With r²SCAN, we obtain for Ba3Nb2O8 (R-3) a ΔH_f of -3.16 eV per atom.

Calculations on rhombohedral Ba2O6PrSb (R-3, rhombohedral) with r2SCANh yield a static dielectric constant ε_0 of 21.5. Measurements on Ba2O6PrSb (Fm-3m) find a static permittivity of 14.21 (at 1 MHz).

With DD-RSH-CAM with spin-orbit coupling, we obtain for monoclinic Ag2CdSeSiTe3 (Cm, monoclinic) a calculated E_gap of 1.23 eV.

With r²SCAN, we obtain for the (10-1) face of monoclinic K3O4Sb (P2/c, monoclinic) a surface energy γ of 0.33 J m-2.